## CoCuCsS2 in I-4m2, #119, +3% axial strain in the [001] direction
PBEsol results
volume: 20.6 Å^3/atom

## Li4BaSb2 in R-3m, #166
PET-OMat-S (machine-learned potential) results
volume: 25.0 Å^3/atom